First-principles data

compound, space group, case, method, remark, substitution energy [eV]
Ti2 W7, "P-3m1, No. 164", "Ta atom occupying a W lattice site (Ta_{W}) (next to 4 Ti and 10 W), sublattice concentration 1/28", rev-vdW-DF2, doubtful: it includes the strain energy of another functional's geometry, 0.14
MgHfNiZn, F-43m, "Cd substituting for Mg, 1 in 8", HSE, -, 0.15
L12 Pt3In, Pm-3m, "Nb substituting for In, 1 in 8", WC, doubtful: it includes the strain energy of another functional's geometry, -2.11
ZrPt5As, P4/mmm, "Si substituting for As, 1 in 4", GGA-PBEsol, -, -1.68
Ge2 Se1 Sn2 Te3, "R3m, No. 160", "Bi atom occupying a Ge lattice site (Bi_{Ge}) (next to 3 Se and 3 Te), sublattice concentration 1/8", mBEEF, doubtful: it includes the strain energy of another functional's geometry, 0.29
Al2 C1 Ta3, "P4_132, No. 213", "Hf atom occupying a Ta lattice site (Hf_{Ta}), sublattice concentration 1/12", MS-B86bl, doubtful: it includes the strain energy of another functional's geometry, -0.23
Hg3Zn3SeTe5, Pm, "Ga substituting for Hg (site 3 of 3), 1 in 6", r2SCAN+D3(BJ)-ATM, doubtful, 0.35
Ge5 Mo3 Si3 V1, "Pm, No. 6", "Sb atom occupying a Ge lattice site (Sb_{Ge}) (site 1 of 5), sublattice concentration 1/10", MACE-MPA-0 (machine-learned potential), -, 0.80
Ge1 O8 P2 Sr1, "C2/m, No. 12", "Pb atom occupying a Ge lattice site (Pb_{Ge}), sublattice concentration 1/4", r2SCAN+rVV10+SOC, doubtful: it includes the strain energy of another functional's geometry, 3.41
CdHg2STe2, Imm2, "Au substituting for Hg (next to 4 Te), 1 in 10", r2SCAN+SOC, doubtful: it includes the strain energy of another functional's geometry, 0.82
fluorite-type PtSn2, Fm-3m, "Nb substituting for Sn, 1 in 16", r2SCAN+rVV10+SOC, doubtful, 0.04
Cr1 N1, "I4/mmm, No. 139", "Cd atom occupying a Cr lattice site (Cd_{Cr}), sublattice concentration 1/16", HSE, doubtful: it includes the strain energy of another functional's geometry, 5.58